[PBEsol ΔSCF on HSE06 geometries] pseudomorphic Al0.25Ga0.75N on GaN(0001), Ga atom (bonded to 3 N at 1.95 to 2.00 Å; 1.9 Å from the defect's centre; 6.3 Å into the GaN from the interface at the Ga face (0001) of GaN) at an N vacancy (charge 0; spin moment 1 μB; 6.2 Å into the GaN from the interface at the N face (000-1) of GaN) in a stack (remark: atoms' shifts narrowly missed their lab check; one small model of the interface; the alloy is an ordered stand-in): initial-state part of the Ga 2p shift (relative to the same atom without the defect) = 0.38 eV, final-state (screening) part of the Ga 2p shift (relative to the same atom without the defect) = -0.60 eV